First-principles data

compound	theory	work of separation [J/m^2]	closest atomic contact across the interface [Å]	interface dipole (ID) [eV]
cubic MnS (100) on an orthorhombic GeSe (001) substrate	r2SCAN+rVV10	0.45	2.64	0.25